First-principles data

aminated m-HfO2(001) surface with bridging NH2 and bridging OH coverages of 3.8 and 3.8 nm⁻², respectively, O atom (bonded to Ru, and to Hf of the surface) of intact adsorbed RuO4, coverage 0.95 per nm² by r²SCAN on r²SCAN+rVV10 geometries (remark: the surface is metastable, as it has a lower form) -> net Bader charge of the oxygen atom in the ground state -0.70 e
hydroxylated m-ZrO2(-111) slab with 4.5 bridge-bonded OH per nm² of surface, surface O atom (bonded to H and Zr, and to Hf of the adsorbate; 0.4 Å above the adsorbate-free surface's top heavy atom) beside intact adsorbed HfCp(NMe2)3, coverage 0.75 per nm² by r²SCAN on r²SCAN+rVV10 geometries (remark: partly dissociated, with a bond stretched by over 18%; at best metastable, as a reacted form is lower; a bond of the surface opens) -> net Bader charge of the oxygen atom in the ground state -1.37 e, Bader charge of O with the core hole (hole charge included) -0.87 e
trimethylsilylated α-cristobalite SiO2(101) (2.4 OSiMe3/nm², 2.4 OH/nm²), O atom (in a molecule with no bond to the surface; bonded to C; accepting an H bond from O) of intact adsorbed butanal, coverage 0.61 per nm² by r²SCAN on r²SCAN+rVV10 geometries (remark: one of several forms of this termination; at best metastable, as a reacted form is lower; less sure, as electrons probably drifted into a level that the hole pulls down) -> Bader charge of O with the core hole (hole charge included) -0.68 e, screening electrons gained by the adsorbate with the core hole (Bader count, which overstates charge transfer) 0.14
(0001) face of wurtzite-structure ZnO after hydroxylation, carrying 5.6 OH bridges per nm², surface O atom (bonded to H and Zn; accepting 2 H bonds from O; 0.6 Å above the adsorbate-free surface's top heavy atom) beside intact adsorbed HCOOH, coverage 0.92 per nm² by r²SCAN on r²SCAN+rVV10 geometries (remark: the slab has an unscreened polarization field; at best metastable, as a reacted form is lower; a bond of the surface opens) -> net Bader charge of the oxygen atom in the ground state -1.29 e, Bader charge of O with the core hole (hole charge included) -0.78 e
alpha-Al2O3 (space group R-3c, no. 167), (La_Al + Si_Al) complex, charge +1, atom: O with 1 Si at 1.81 Å and 3 Al at 1.89 to 2.07 Å, 1.8 Å from the defect by r²SCAN -> net Bader charge on O in the ground state -1.66 e, shift in the QTAIM atomic charge of O from its value in the defect-free crystal 0.01 e
ordered Hf0.5Zr0.5O2 (space group Pc, no. 7), (Y_Zr + H_i) complex, polar orthorhombic phase, Hf and Zr in alternate (001) planes, charge -2 by r²SCAN -> QTAIM charge of a single O atom 1.9 Å away from the defect centre -1.34 e, QTAIM charge of a single O atom 2.0 Å away from the defect centre -1.33 e, QTAIM charge of a single O atom 2.3 Å away from the defect centre -1.33 e, QTAIM charge of a single O atom 2.5 Å away from the defect centre -1.32 e, QTAIM charge of a single Zr atom 2.6 Å away from the defect centre 2.60 e, QTAIM charge of a single Hf atom 2.6 Å away from the defect centre 2.59 e
beta-Ga2O3 (space group C2/m), Cl on O's site next to Li on Ga's site, charge -1, on the Ga site with 4 O at 1.84 to 1.87 Å and the O site with 3 Ga at 1.84 to 1.94 Å, atom: O with 2 Ga at 1.78 to 1.83 Å and 1 Li at 1.81 Å, 1.8 Å from the defect by r²SCAN -> net Bader charge on O in the ground state -1.33 e, shift in the QTAIM atomic charge of O from its value in the defect-free crystal -0.03 e